Relaxed structures from a DFT study of C on As's site at the As core of the 30° Shockley partial in BAs (F-43m)

They can include metastable forms and reference structures, such as a clean host or a free molecule. Learned potentials proposed many of the starting structures, and made any amorphous part.

The defect in the dipole's cell (As287B288C), relaxed in r2SCAN:
576
Lattice="18.0959 -16.6167 0.8433 17.1672 16.6167 -0.6945 0 0 13.5337" pbc="T T T"
As 10.553 7.948 -0.267
B 12.528 8.634 -0.169
B 24.282 8.685 -0.213
B 14.561 3.089 -0.056
As 14.518 5.167 -0.114
As 20.401 5.186 -0.093
B 16.476 5.859 -0.092
B 22.343 5.893 -0.138
As 16.461 7.934 -0.106
As 22.333 7.963 -0.148
B 18.417 8.622 -0.102
As 12.547 10.72 -0.148
As 18.426 10.694 -0.078
B 14.524 11.398 -0.087
B 20.377 11.379 -0.098
As 18.506 2.415 -0.02
B 20.443 3.114 -0.046
As 20.41 13.449 -0.04
As 14.576 13.475 -0.018
B 16.553 14.167 0.005
As 16.654 -0.353 0.089
B 12.762 0.291 0.079
B 18.587 0.341 0.068
B 22.653 -2.406 0.224
As 10.856 -0.457 0.154
B 10.621 -2.618 0.285
As 24.711 -5.854 0.38
B 9.05 -4.946 0.406
C 9.044 -3.268 0.393
As 26.688 -3.016 0.422
As 7.132 -5.869 0.497
B 26.683 -5.13 0.472
B 5.181 -2.493 0.604
As 5.236 -0.391 0.741
B 28.71 -2.372 0.773
B 3.354 0.345 0.826
As 34.78 -0.355 0.97
B 32.862 0.354 1.019
As 3.555 2.427 1.008
B 5.562 3.095 1.082
As 28.855 -0.292 1.156
As 5.6 5.179 1.158
B 29.114 3.192 1.296
As 29.136 5.244 1.323
B 7.582 5.851 1.321
B 25.253 5.926 1.442
As 25.241 7.978 1.445
B 9.567 8.66 1.39
As 9.647 2.353 1.5
As 27.181 2.527 1.487
As 11.562 5.164 1.495
As 23.323 5.202 1.539
As 13.516 7.943 1.539
As 21.433 2.424 1.645
B 11.601 3.084 1.565
B 23.36 3.133 1.582
As 17.466 5.173 1.609
B 13.525 5.862 1.558
B 19.414 5.865 1.598
As 19.397 7.933 1.585
B 15.481 8.628 1.581
B 21.344 8.625 1.554
As 15.495 10.706 1.607
As 21.346 10.686 1.573
B 17.459 11.392 1.623
As 8.123 -0.626 1.707
B 21.53 0.351 1.729
As 15.566 2.406 1.661
B 17.513 3.101 1.659
As 17.505 13.467 1.687
B 19.464 14.158 1.674
B 17.754 -13.475 1.845
B 8.229 -2.695 1.804
As 13.729 -0.37 1.8
As 19.596 -0.348 1.761
As 25.398 -0.292 1.752
B 9.899 0.305 1.805
B 15.663 0.334 1.769
As 15.795 -14.171 1.856
As 17.8 -11.402 1.908
B 19.763 -10.715 1.925
B 15.864 -7.943 1.947
As 15.845 -5.874 1.934
B 17.793 -5.185 1.923
As 11.837 -3.153 1.922
As 17.742 -3.113 1.872
B 13.784 -2.439 1.866
B 19.69 -2.421 1.87
B 13.914 -10.694 1.959
As 13.916 -8.63 1.977
As 19.78 -8.638 1.951
B 21.745 -7.952 1.993
As 9.989 -5.856 2.047
As 21.737 -5.871 1.975
B 11.938 -5.207 2
B 23.7 -5.173 2.037
As 23.666 -3.092 1.966
B 25.62 -2.356 2.022
As 25.695 -8.664 2.14
B 10.009 -7.928 2.057
As 27.678 -5.855 2.208
B 6.118 -5.253 2.202
As 6.203 -3.212 2.202
B 27.167 0.574 2.174
B 29.665 -5.193 2.375
B 6.373 0.276 2.401
As 29.709 -3.111 2.451
B 31.713 -2.439 2.525
As 2.392 -0.365 2.499
B 0.473 0.348 2.55
As 31.907 -0.352 2.695
B 30.028 0.353 2.778
As 6.569 2.36 2.764
As 30.082 2.459 2.929
B 28.164 5.943 3.03
B 8.581 3.023 3.093
B 26.209 3.294 3.139
As 8.579 5.133 3.058
As 26.206 5.299 3.13
As 10.554 7.95 3.117
B 10.553 5.85 3.151
B 22.343 5.877 3.244
As 22.323 7.94 3.233
B 12.527 8.637 3.216
B 24.267 8.635 3.169
As 12.544 10.724 3.239
As 12.615 2.397 3.305
As 24.325 2.462 3.278
B 14.568 3.099 3.329
B 20.448 3.108 3.335
As 14.522 5.174 3.27
As 20.401 5.178 3.289
B 16.479 5.864 3.291
As 16.465 7.938 3.277
B 18.421 8.626 3.281
As 18.432 10.699 3.303
B 14.521 11.4 3.301
B 20.388 11.385 3.281
As 20.446 13.456 3.324
B 18.607 0.34 3.445
B 24.361 0.371 3.391
As 18.51 2.413 3.362
As 14.569 13.477 3.374
B 16.545 14.167 3.395
As 18.708 -14.177 3.526
B 20.685 -13.482 3.549
B 16.741 -2.425 3.546
As 16.67 -0.353 3.465
As 22.475 -0.335 3.459
B 12.733 0.327 3.482
B 14.85 -13.462 3.574
As 14.881 -11.393 3.63
As 20.736 -11.407 3.618
B 16.832 -10.706 3.61
As 16.841 -8.634 3.634
B 18.796 -7.947 3.638
As 18.781 -5.874 3.625
B 14.862 -5.19 3.626
B 20.737 -5.186 3.646
As 14.796 -3.122 3.567
As 20.69 -3.112 3.588
B 10.924 -2.469 3.644
B 22.639 -2.406 3.611
As 10.803 -0.401 3.553
B 22.713 -10.729 3.679
As 10.993 -8.62 3.732
As 22.734 -8.643 3.701
B 12.942 -7.945 3.681
As 12.925 -5.886 3.67
As 9.016 -3.176 3.711
B 24.708 -7.953 3.797
As 24.713 -5.855 3.763
B 9.036 -5.232 3.786
As 26.703 -3.031 3.799
As 7.093 -5.926 3.874
B 26.689 -5.137 3.852
B 5.251 -2.486 3.959
B 27.229 0.569 4
B 28.738 -2.389 4.136
As 5.358 -0.401 4.091
B 3.426 0.335 4.178
As 34.755 -0.355 4.379
As 28.988 -0.315 4.418
B 32.831 0.353 4.432
As 3.567 2.423 4.381
B 5.567 3.094 4.45
As 5.603 5.18 4.533
B 29.133 3.202 4.644
As 27.213 2.519 4.718
As 29.142 5.251 4.694
B 7.585 5.851 4.701
B 9.566 8.662 4.775
As 9.623 2.351 4.889
As 11.558 5.163 4.88
As 23.318 5.199 4.932
B 13.525 5.861 4.941
B 25.25 5.921 4.855
As 13.516 7.942 4.922
As 25.239 7.968 4.852
B 21.343 8.62 4.938
As 25.524 -0.278 5.012
As 15.574 2.411 5.042
As 21.428 2.422 5.038
B 11.594 3.08 4.95
B 17.518 3.104 5.041
B 23.353 3.132 4.974
As 17.469 5.175 4.991
B 19.416 5.865 4.98
As 19.396 7.933 4.968
B 15.483 8.627 4.964
As 15.5 10.704 4.989
As 21.343 10.682 4.958
B 17.464 11.391 5.005
B 19.484 14.159 5.047
B 15.683 0.339 5.14
B 21.509 0.349 5.137
As 17.518 13.466 5.062
As 15.788 -14.171 5.247
B 17.749 -13.474 5.234
As 13.759 -0.362 5.167
As 19.583 -0.349 5.163
B 9.799 0.297 5.246
As 17.797 -11.4 5.294
B 13.918 -10.691 5.338
B 19.761 -10.712 5.31
As 19.78 -8.635 5.335
B 15.864 -7.942 5.33
As 15.846 -5.873 5.318
B 17.793 -5.185 5.308
As 11.909 -3.144 5.325
As 17.738 -3.114 5.255
As 23.678 -3.08 5.344
B 13.833 -2.435 5.264
B 19.685 -2.422 5.255
As 13.918 -8.631 5.36
B 21.746 -7.948 5.377
As 10.014 -5.925 5.446
As 21.74 -5.867 5.357
B 11.947 -5.211 5.37
B 23.707 -5.166 5.417
B 25.645 -2.343 5.385
As 25.696 -8.663 5.523
B 10.023 -7.972 5.451
B 8.05 -2.564 5.511
As 27.675 -5.852 5.595
B 6.119 -5.26 5.596
As 6.128 -3.211 5.641
B 29.659 -5.186 5.765
As 29.697 -3.1 5.847
B 6.239 0.331 5.848
B 31.695 -2.431 5.917
As 8.038 -0.565 5.907
As 2.425 -0.363 5.859
B 0.505 0.349 5.913
As 31.81 -0.338 6.111
B 29.858 0.389 6.2
As 6.533 2.393 6.162
As 30.031 2.474 6.319
As 8.574 5.138 6.444
B 28.174 5.917 6.418
B 8.57 3.031 6.482
B 26.269 3.121 6.512
As 26.241 5.205 6.509
B 10.552 5.852 6.535
As 10.554 7.95 6.5
B 22.336 5.878 6.629
As 22.319 7.94 6.619
B 12.529 8.636 6.598
B 24.259 8.641 6.555
As 12.548 10.721 6.619
B 24.51 0.382 6.739
As 12.627 2.401 6.686
As 18.505 2.413 6.748
As 24.347 2.443 6.654
B 14.576 3.104 6.711
B 20.441 3.11 6.721
As 14.525 5.177 6.653
As 20.397 5.179 6.674
B 16.482 5.865 6.675
As 16.465 7.939 6.661
B 18.421 8.625 6.665
As 18.43 10.697 6.689
B 14.526 11.399 6.68
B 20.383 11.382 6.669
As 14.582 13.476 6.75
As 20.417 13.454 6.725
As 22.555 -0.336 6.82
B 12.797 0.331 6.846
B 18.588 0.34 6.835
B 16.562 14.167 6.773
As 18.718 -14.177 6.904
B 20.692 -13.482 6.926
B 16.751 -2.425 6.938
As 10.904 -0.388 6.92
As 16.657 -0.353 6.856
B 14.827 -13.468 6.962
As 14.871 -11.396 7.016
As 20.74 -11.407 6.998
B 16.827 -10.708 6.995
As 16.839 -8.635 7.018
B 18.796 -7.947 7.022
As 18.783 -5.872 7.008
B 14.862 -5.19 7.011
B 20.74 -5.183 7.029
As 14.815 -3.121 6.965
As 20.694 -3.108 6.97
B 10.94 -2.473 7.024
B 22.651 -2.407 6.991
B 22.716 -10.73 7.06
As 10.996 -8.645 7.129
As 22.735 -8.643 7.083
B 12.941 -7.951 7.065
As 12.922 -5.888 7.056
As 24.71 -5.853 7.147
B 24.708 -7.952 7.18
B 9.055 -5.297 7.167
B 26.683 -5.13 7.238
As 9.054 -3.277 7.16
As 26.688 -3.016 7.189
As 7.093 -5.933 7.264
B 5.19 -2.476 7.373
B 28.71 -2.372 7.54
As 5.236 -0.374 7.507
B 3.351 0.35 7.593
As 34.783 -0.355 7.738
B 32.863 0.354 7.786
As 3.551 2.433 7.774
B 5.555 3.109 7.849
As 28.855 -0.291 7.923
As 5.597 5.188 7.924
B 29.114 3.194 8.066
As 29.136 5.246 8.096
B 7.582 5.854 8.088
B 25.252 5.918 8.211
As 25.239 7.966 8.219
B 9.567 8.661 8.157
As 9.648 2.361 8.268
As 27.181 2.528 8.256
B 11.606 3.089 8.333
B 23.359 3.13 8.35
As 11.563 5.169 8.263
As 23.321 5.197 8.308
B 13.528 5.865 8.325
As 13.517 7.945 8.307
B 15.483 8.63 8.349
B 21.344 8.622 8.323
As 21.347 10.685 8.343
As 15.571 2.411 8.429
As 21.432 2.422 8.413
B 17.516 3.103 8.427
As 17.468 5.175 8.377
B 19.416 5.865 8.366
As 19.397 7.934 8.354
As 15.498 10.707 8.374
B 17.462 11.393 8.391
As 8.098 -0.569 8.516
As 19.595 -0.349 8.529
As 25.397 -0.292 8.519
B 15.672 0.339 8.539
B 21.529 0.349 8.496
As 17.515 13.468 8.458
B 19.481 14.16 8.452
As 15.796 -14.171 8.623
B 17.754 -13.475 8.612
As 17.741 -3.114 8.644
B 19.689 -2.422 8.64
As 13.741 -0.364 8.573
B 9.906 0.309 8.581
As 17.8 -11.401 8.675
B 13.914 -10.694 8.727
B 19.763 -10.714 8.692
As 13.916 -8.632 8.747
As 19.78 -8.638 8.718
B 15.864 -7.943 8.715
As 15.847 -5.874 8.703
As 21.737 -5.872 8.742
B 17.794 -5.185 8.691
As 11.907 -3.144 8.722
As 23.665 -3.092 8.732
B 13.831 -2.436 8.655
B 10.022 -7.971 8.845
B 21.745 -7.952 8.76
B 11.944 -5.211 8.758
B 23.7 -5.173 8.804
B 25.619 -2.356 8.789
As 25.695 -8.662 8.907
As 10.012 -5.924 8.854
B 8.08 -2.57 8.878
B 27.167 0.574 8.942
As 27.679 -5.854 8.975
B 6.125 -5.253 8.982
As 6.144 -3.201 9.022
B 29.665 -5.192 9.142
As 29.71 -3.11 9.217
B 6.353 0.315 9.178
B 31.715 -2.438 9.291
As 2.396 -0.363 9.27
B 0.475 0.348 9.318
As 31.907 -0.352 9.462
B 30.028 0.353 9.545
As 6.558 2.382 9.534
As 30.082 2.458 9.697
As 8.578 5.135 9.825
B 28.164 5.944 9.812
B 8.577 3.026 9.863
B 26.208 3.294 9.908
As 26.206 5.3 9.903
B 10.553 5.851 9.919
As 10.554 7.95 9.885
B 24.267 8.634 9.94
As 24.325 2.462 10.046
As 14.521 5.174 10.038
B 22.343 5.877 10.012
As 16.465 7.938 10.045
As 22.323 7.94 10.003
B 12.527 8.637 9.984
B 18.422 8.626 10.049
As 12.544 10.724 10.006
As 12.614 2.396 10.074
As 18.51 2.413 10.13
B 14.567 3.099 10.097
B 20.448 3.108 10.103
As 20.402 5.178 10.057
B 16.479 5.863 10.059
As 18.434 10.7 10.072
B 14.521 11.4 10.068
B 20.39 11.385 10.054
As 14.57 13.477 10.14
As 20.453 13.457 10.119
As 16.672 -0.354 10.237
As 22.475 -0.335 10.227
B 18.607 0.34 10.214
B 24.361 0.371 10.158
B 16.546 14.167 10.162
As 18.708 -14.177 10.293
B 14.851 -13.462 10.342
B 20.684 -13.481 10.318
B 16.744 -2.426 10.327
As 10.801 -0.405 10.331
B 12.731 0.325 10.252
As 14.881 -11.392 10.398
As 20.736 -11.406 10.386
B 16.832 -10.706 10.378
B 22.713 -10.728 10.449
As 16.842 -8.634 10.402
B 12.942 -7.944 10.449
B 18.797 -7.947 10.406
As 12.925 -5.885 10.441
As 18.782 -5.874 10.393
B 14.863 -5.19 10.394
B 20.737 -5.186 10.414
As 14.799 -3.123 10.36
As 20.69 -3.113 10.357
B 10.921 -2.474 10.415
B 22.639 -2.406 10.378
As 10.994 -8.62 10.527
As 22.734 -8.642 10.469
As 24.713 -5.855 10.53
B 24.708 -7.953 10.565
B 9.035 -5.232 10.558
B 26.689 -5.137 10.619
As 9.017 -3.175 10.625
As 26.703 -3.03 10.565
As 7.093 -5.926 10.654
B 5.263 -2.484 10.78
B 27.229 0.569 10.767
B 28.738 -2.389 10.902
As 5.361 -0.398 10.871
B 3.428 0.335 10.95
As 34.756 -0.355 11.147
As 28.988 -0.316 11.184
B 32.832 0.353 11.199
As 3.567 2.423 11.151
B 5.566 3.095 11.226
As 5.603 5.18 11.305
B 29.134 3.201 11.414
As 27.213 2.519 11.486
As 29.143 5.249 11.467
B 7.585 5.851 11.47
B 9.566 8.661 11.543
As 11.555 5.158 11.648
B 25.251 5.93 11.625
As 25.241 7.981 11.626
As 9.614 2.341 11.656
B 11.585 3.072 11.717
B 23.354 3.136 11.742
As 23.32 5.205 11.701
B 13.522 5.857 11.709
B 19.415 5.864 11.748
As 13.514 7.939 11.689
As 19.397 7.932 11.737
B 15.481 8.625 11.732
B 21.342 8.622 11.706
As 21.343 10.681 11.728
As 25.524 -0.278 11.78
As 15.569 2.406 11.81
As 21.429 2.424 11.806
B 17.515 3.101 11.809
As 17.467 5.173 11.759
As 15.498 10.703 11.756
B 17.462 11.39 11.772
As 17.512 13.465 11.832
B 19.474 14.157 11.823
As 13.748 -0.371 11.94
As 19.584 -0.349 11.932
B 15.675 0.334 11.91
B 21.51 0.35 11.905
As 15.788 -14.171 12.015
B 17.75 -13.474 12.002
As 17.741 -3.114 12.028
B 19.687 -2.421 12.025
B 9.784 0.286 12.022
As 17.798 -11.401 12.061
B 13.918 -10.69 12.106
B 19.762 -10.712 12.078
As 13.918 -8.628 12.129
As 19.78 -8.636 12.102
B 15.865 -7.942 12.098
B 21.746 -7.949 12.145
As 15.845 -5.874 12.088
As 21.741 -5.867 12.125
B 11.939 -5.208 12.129
B 17.792 -5.185 12.076
As 11.843 -3.152 12.134
As 23.679 -3.08 12.111
B 13.793 -2.44 12.052
B 10.01 -7.927 12.24
B 23.707 -5.166 12.185
B 25.646 -2.343 12.152
As 25.696 -8.664 12.29
As 9.993 -5.858 12.255
As 27.675 -5.852 12.361
B 6.111 -5.26 12.375
B 29.659 -5.187 12.532
As 6.184 -3.221 12.456
As 29.696 -3.1 12.613
B 8.198 -2.695 12.597
As 2.424 -0.365 12.629
B 6.257 0.3 12.622
B 31.694 -2.432 12.683
As 8.057 -0.619 12.712
B 0.505 0.348 12.681
As 31.81 -0.339 12.877
As 6.541 2.373 12.929
B 29.858 0.387 12.967
As 30.032 2.471 13.086
As 8.574 5.134 13.211
B 28.171 5.925 13.185
B 8.569 3.026 13.25
B 26.269 3.124 13.278
As 26.241 5.209 13.276
B 10.551 5.849 13.303
As 24.348 2.445 13.421
B 24.511 0.383 13.506
As 12.606 2.375 13.452
As 22.556 -0.335 13.587
As 18.718 -14.177 13.672
B 14.827 -13.468 13.729
B 20.693 -13.484 13.695
As 14.801 -3.12 13.732
As 20.697 -3.107 13.737
B 16.743 -2.425 13.705
As 14.872 -11.395 13.783
As 20.74 -11.409 13.766
B 16.827 -10.708 13.762
B 22.717 -10.732 13.83
As 16.84 -8.635 13.785
B 12.938 -7.945 13.832
B 18.797 -7.947 13.789
As 12.914 -5.882 13.823
As 18.784 -5.872 13.775
B 14.856 -5.19 13.778
B 20.741 -5.183 13.796
As 10.99 -8.63 13.896
As 22.736 -8.645 13.852
B 24.708 -7.953 13.948
